Simulation summary

1. PtMo5Nb6 (space group C2/m), neutral Nb-on-Mo antisite defect (Nb_Mo) (site 3 of 3), 24-atom supercell, referenced to the pure elements: PET-OMAD-S (machine-learned potential) formation energy 0.17 eV
2. Ag2Al3 (space group R-3m), neutral Xe interstitial, 35-atom cell, Al-rich: MACE-MPA-0 (machine-learned potential) formation energy 3.49 eV
3. AuPt2Sc3 (space group P4/mmm), neutral Pt-on-Au antisite defect (Pt_Au), 24-atom supercell, referenced to the pure elements: optB88-vdW (remark: doubtful: it includes the strain energy of another functional's geometry) formation energy -0.73 eV
4. NiPtNb2 (space group P4/mmm), neutral Pt vacancy (V_Pt), 32-atom supercell, referenced to the pure elements: r2SCAN+rVV10 formation energy 3.93 eV
5. Al2ScN3 (space group P3m1), neutral Sc-on-Al antisite defect (Sc_Al) (site 3 of 4), 48-atom supercell, referenced to the pure elements: optB86b-vdW (remark: doubtful: it includes the strain energy of another functional's geometry) formation energy -0.22 eV
6. In3AlAs2Sb2 (space group Fmm2), neutral As vacancy, 32-atom cell, from the pure elements: r2SCAN+D3(BJ) formation energy 2.93 eV
7. ordered InTe0.5Se0.5, neutral In vacancy (V_In) (next to 1 In and 3 Te) in a sheet, 36-atom supercell, referenced to the pure elements: GGA-PBEsol formation energy 1.99 eV
8. wurtzite AlAs (space group P63mc), neutral As vacancy, 48-atom cell, As-rich: r²SCAN formation energy 4.67 eV
9. Sn2GaIn6 (space group C2/m), neutral Sn vacancy (V_Sn), 27-atom supercell, referenced to the pure elements: r²SCAN formation energy 0.07 eV
10. Zn8NbZr2Hf (space group Cm), neutral Zn vacancy (V_Zn) (site 3 of 4), 36-atom supercell, referenced to the pure elements: r2SCAN+SOC (remark: doubtful: it includes the strain energy of another functional's geometry) formation energy 2.13 eV
11. InPdZr6 (space group Pm-3), neutral Zr-on-In antisite defect (Zr_In), 32-atom supercell, referenced to the pure elements: MACE-MPA-0 (machine-learned potential) formation energy 1.27 eV
12. ScLaGe2O7 (space group C2), neutral O vacancy (V_O) (site 2 of 4), 33-atom supercell, referenced to the pure elements: r2SCAN+rVV10 formation energy 4.01 eV